1. amorphous GeSe network, reaction Ge-Ge + HF → Ge-F + H-Ge of one molecule with one Ge-Ge bond, scission of a representative 2.5 Å Ge–Ge bond, attacked end attached to 2 Se and 2 Ge, leaving end to 2 Se and 2 Ge at 92°, 99° and 144° relative to the scissile bond: PBE0-D3(BJ) on r2SCAN+rVV10 geometries (remark: not checked against measurements; a learned potential made the glass) ΔE(free molecule + empty glass → pre-reaction complex) -0.43 eV
2. uncovered (110) surface of TiO2 with the rutile structure, ordered monolayer of the carboxylic acid C7H6O2 (R-COOH → RCOO* + H*, R = phenyl, H* on a surface anion): rev-vdW-DF2 (remark: this kind of calculation missed its lab check; sensitive to the slab's thickness; at one density or more, not every molecule is bonded to the surface; at one density or more, protons moved, so the layer isn't quite the equation's product) grafting density σ with minimum energy per molecule (σ = 2.61, 3.49 or 5.23) 2.61 molecules/nm²
3. bare Pd(111) surface, Si atom (in SiH; bonded to H, and to 3 Pd of the surface) of the adsorbed product of the step SiH4 → SiH3* + H*, areal coverage of 0.95 per square nanometer: PBEsol ΔSCF on r2SCAN+rVV10 geometries (remark: its lab check passed, but had no case like this; the product may have lower forms) binding energy of the Si 2p3/2 photoemission line (zero at the Fermi level, calibrated using one measured line) 99.92 eV
4. bare monoclinic HfO2(001), ordered monolayer of the thiol C6HF5S (R-SH → RS* + H*, R = pentafluorophenyl, H* on a surface anion), 1.9 molecules per nm², 1 per cell: r2SCAN+rVV10 on rev-vdW-DF2 geometries (remark: not checked against measurements; the surface may rebuild to a lower form; the reference surface relaxed to a lower form) energy change per molecule on reaction of the gas with the uncoated surface (negative if energy is released) -2.35 eV
5. reaction Rh(MeCp)(chd)* → Rh(cyclo[C(CH2)CHCHCHCH])(chd)* + H* on Rh(111), chd: 1,3-cyclohexadiene: harmonic transition-state theory on rev-vdW-DF2 (remark: this method missed its lab check on barriers; an adsorbate's ring lies on the surface, and has nearly left its metal) common logarithm of the rate constant of the back reaction in s⁻¹ per site, at 300 °C and unit coverages -8.1
6. aluminum nitride, (Sc_Al–S_N) defect complex, charge 0, spin 1/2, about Cs symmetry, nucleus: Al with 4 N at 1.85 to 1.95 Å, 2.81 Å from the atom with the most spin: HSE06 hybrid DFT (remark: rough, as it's sensitive to the k-mesh; the isotropic part lacks core polarization) ²⁷Al Fermi contact coupling A_iso 6.67 MHz, ²⁷Al anisotropic hyperfine constant b (A∥ = a + 2b) 0.60 MHz
7. association complex formed by Ga(CH3)3 and SiCl(CH3)3 in the gas phase before they exchange ligands to yield Ga(CH3)2Cl and Si(CH3)4, S = 0: PW6B95-D3(BJ)//ωB97X-D3(BJ) (remark: not checked against measurements) ΔH(298 K) relative to separated reactants -25.3 kJ mol⁻¹
8. amorphous SiO2 with a surface OH density of 4.1 nm⁻², band of the bend of OH bonded to Si (mixed with the antisymmetric Si-O stretch of OH bonded to Si; the 3rd highest in wavenumber of 3 such; one mode per cell) at the reacting site after the step (O)2Hf(NEtMe)2* + H2O → (O)2Hf(NEtMe)(OH)* + HNEtMe (earlier: Hf(NEtMe)4 binds at O-H and loses NEtMe as HNEtMe, then the grafted group loses NEtMe as HNEtMe to another O-H), cell area 1.5 nm²: r2SCAN+rVV10 (remark: such values missed their lab check in r2SCAN+rVV10; one small patch, and a learned potential made the glass; the product may have lower forms) harmonic normal-mode frequency 833 1/cm, harmonic frequency ω of the deuterated analog (D for H) 615 1/cm
9. SiH3SiHSiH3 adsorbed on Si-terminated NbSi2(10-12) precovered with 5.2 I per nm², 1.53 nm² cell: rev-vdW-DF2 (remark: the surface itself rearranges; the layer rearranges into a higher form than its reference, and a lower one may exist) net Bader charge of the adsorbate -0.12 e, work function change upon adsorption, ΔΦ 0.10 eV, highest harmonic vibrational frequency of the adsorbate 2191 1/cm
10. monoclinic ZrO2 in P21/c, Ca on Zr's site next to Cl on O's site, charge 0, spin 1/2, on the O site with 3 Zr at a mean 2.09 Å, about C1 symmetry, nucleus: Ca with 6 O at 2.17 to 2.44 Å and 1 Cl at 2.59 Å, part of the defect, 2.31 Å from the atom with the most spin: PBEsol on HSE06 geometries (remark: this charge is never the stable one; the isotropic part lacks core polarization) a_iso for calcium-43 2.35 MHz, anisotropic ⁴³Ca hyperfine constant b (A∥ = a + 2b) -0.30 MHz
11. Si36O75H6 model of amorphous SiO2 with a 1:6 OH-to-Si ratio, reaction Si-O + H2S → Si-SH + H-O of one molecule with one Si-O bond, site selected as typical, Si–O distance 1.59 Å, first shell of 4 O for the attacked Si and 2 Si for the leaving O, Si–O–Si = 172°: rev-vdW-DF2 on r2SCAN+rVV10 geometries (remark: the same calculation in r2SCAN+rVV10 missed its lab check on reaction energies; the glass is a bond-switching model; the attacked bond doesn't fully break) energy of reaction from the separated gas molecule and glass, negative when energetically favored 1.58 eV
12. H interstitial near the interface of pseudomorphic Al0.25Ga0.75As with GaAs(001), 7.0 Å from interface 2 on the GaAs side, q = +1: bonded to 1 As and 1 Ga, q = -1: bonded to 1 Ga: TASK (remark: one site in one model; its depth differs with its charge; the same calculation in HSE06 missed its lab check) effective correlation energy U for defect charge q = 0 -0.87 eV